r²SCAN gives the (010) facet of Ca3MgO4 (Pmmm, #47) (CaMgO2-terminated, with Ca2O2 beneath, from the bulk band edges) an IP of 4.95 eV.